Formula  Symmetry  Case  Method  Remark  Eigenvalue of A(²⁹Si) closest to zero [MHz]  Middle principal silicon-29 HFC value by magnitude [MHz]  Largest-magnitude principal value of the ²⁹Si hyperfine tensor [MHz]
diamond cubic Si  Fd-3m  In on Si's site, charge 0, spin 1/2, about Cs symmetry, nucleus: Si with 4 Si at 2.35 to 2.36 Å, 3.71 Å from the atom with the most spin, mean of 2 alike  DFT-HSE06  the cell is far too small for this state; the isotropic part lacks core polarization  -1.12  -1.41  -14.7
low quartz (silica)  -  arsenic–carbon defect pair (As_Si–C_O), charge 0, spin 1/2, about C1 symmetry, nucleus: Si with 3 O at 1.60 to 1.63 Å and 1 C at 1.85 Å, 1.85 Å from the atom with the most spin  DFT-HSE06  the isotropic part lacks core polarization  44.0  48.9  51.5
4H-silicon carbide  -  nitrogen–phosphorus defect pair (N_C–P_C), 4H polytype, charge +1, spin 1/2, on the hexagonal site of C and the hexagonal site of C, about C1 symmetry, nucleus: Si with 3 C at 1.86 to 1.87 Å and 1 N at 1.88 Å, 3.14 Å from the atom with the most spin  DFT-HSE06  sensitive to the k-mesh; rough, as it's sensitive to the k-mesh; the isotropic part lacks core polarization  -19.3  -19.6  -26.4
beta-silicon nitride  P6_3/m  silicon-on-nitrogen antisite defect, charge +2, spin 1/2, on the N site with 3 Si at a mean 1.73 Å, about C1 symmetry, nucleus: Si with 1 N at 1.88 Å and 3 Si at 2.21 to 2.33 Å, part of the defect and with the most spin  DFT-HSE06  the isotropic part lacks core polarization  77.5  80.9  -97.8
sinoite (disilicon dinitride oxide)  -  fluorine–vacancy defect pair (F_O–V_N), charge +1, spin 1/2, about C1 symmetry, nucleus: Si with 1 O at 1.61 Å and 2 N at 1.70 to 1.73 Å, with the most spin  DFT-HSE06  this charge is never the stable one; the isotropic part lacks core polarization  -324  -325  -411